Simulation summary

Bi$_3$Sc$_5$ (P6$_3$/mcm), (11-22) face
functional: r2SCAN+rVV10
workfunction: 3.50 eV

In$_3$Pt$_2$ (P-3m1), (10-10) face
functional: r2SCAN meta-GGA
workfunction: 4.26 eV